First-principles data

Within GFN1-xTB (tight binding), SiGe in Cc (-1% biaxial strain in the (010) plane) is found to have a volume of 23 Å3/atom. Within PET-OMAD-S (machine-learned potential), Hg2Ca2AsSb in P4mm is found to have a volume of 30 Å3/atom. potassium tetrabromoplatinate in P4/mmm ((001)-plane biaxial strain: +2.4%) was studied in B3LYP, where its calculated E_gap equals 3.1 eV. Within PBE, orthorhombic perovskite barium titanium oxide ((001)-plane biaxial strain: +1%) is found to have a softest optical mode frequency at q = 0 (negative if unstable) of -143.6 cm^-1, an average high-frequency dielectric constant of 5.530 and a directionally averaged long-wavelength refractive index of 2.352. In the lab, unstrained BaTiO3 (P4mm) shows an electronic permittivity of 5.8 (square of refractive index). In the lab, unstrained BaTiO3 (orthorhombic, Amm2) shows a refractive index of 2.395 (at 589 nm, least principal value). Within r2SCAN, cubic strontium hafnium oxide (at a pressure of 4.5 GPa) is found to have a G_VRH of 112.8 GPa, a Young's modulus (Voigt–Reuss–Hill average) of 283.4 GPa, an elastic stiffness constant C12 of 86.85 GPa, an elastic stiffness constant C44 of 89.03 GPa and a speed of sound (shear waves, polycrystal) of 3.839 km s⁻¹. When SrHfO3 (orthorhombic perovskite, Pnma) at ambient pressure is measured, the shear modulus is 87.9 GPa (ceramic, 298 K, 91% dense, ultrasonic pulse-echo) and the transverse speed of sound is 3531 m/s (ceramic, 298 K, 91% dense, ultrasonic pulse-echo). When SrHfO3 (perovskite, Pnma) at ambient pressure is measured, the Young's modulus is 220 GPa (polycrystal, 91% dense). Within PBE+D3(BJ), PtVTe₄ in P2/m is found to have a volume of 25 Å3/atom. Nb2AsP in Imm2 was studied in PBE, where its formation energy equals -0.9 eV/atom. ReWSe₂Te₂ in P3m1 was studied in PBE (remark: doubtful: it includes the strain energy of another functional's geometry), where its formation energy equals 0.0 eV/atom.